{"compound": "a-InGaZnO4 obtained at a quenching rate of 3 K ps⁻¹", "system": "O atom (bonded to 2 In and 1 Zn; 2.41 Å from the defect) at an O vacancy holding two H (charge +2; as one H on metal and a hydroxyl; the missing O was bonded to 2 In, 1 Ga and 1 Zn; nearest metals Ga at 1.9 Å, Zn at 2.1 Å, In at 2.3 Å, In at 2.5 Å and Zn at 3.3 Å)", "method": "HSE06 on r²SCAN geometries", "remark": "such values missed their lab check; a learned potential made the glass", "quadrupole coupling C_Q of ¹⁷O [MHz]": 6.65}